According to DFT-r2SCAN, MnPd4 (Cmmm, #65) has a shear elastic modulus of 61 GPa and a Young's modulus E of 163 GPa.
According to Meep, on r2SCAN, Y16Mg3Ni4Al (R3m) has a contrast of the reticle's dense line/space pattern of 93.4 % and a mask's best-focus shift between two pitches of 14.3 nm.
According to DFT-r2SCAN, Li6Au (Cmcm, #63) has a density of 3.04 g/cm3, an E_hull (compound itself excluded from the hull) of 10 meV atom⁻¹, an E_coh of 2.06 eV atom⁻¹ and an electronic density of states at the Fermi level N(E_F) of 0.35 per eV per atom.
According to DFT-r2SCAN, aluminum arsenide has an ion-clamped dielectric constant of 8.20, a lowest Γ-point optical vibrational wavenumber of 358 1/cm and a highest zone-centre vibrational frequency including the LO shift of 399 1/cm. When it is measured, the electronic permittivity is 8.2 (zinc-blende).